Task: estimate the hybrid DFT (HSE06) result for Rb₃Ga₆Ge₇As₄ (F-43m, cubic).
Answer: calculated VBM–CBM gap 0.0 eV